a Si dangling bond (backed by two Si and one Ge) near the interface of SiO2 on Si0.75Ge0.25(110) strained to Si, 0.8 Å into the Si0.75Ge0.25 from interface 2, total charge 0, reaction: Si• + H2 → Si-H + H
functional: DFT-r2SCAN
remark: one path at one site in one model; the same calculation in HSE06 missed its lab check
ΔE(∞), reactants and products each at infinite separation: 1.33 eV